Computed values

Experimentally, YB6 (Pm-3m) has a work function of 2.2 eV. At the DFT (PBEsol) level, an yttrium hexaboride(110) slab (space group Pm-3m, no. 221) (t_film = 8.6 Å) shows a work function of 5.28 eV.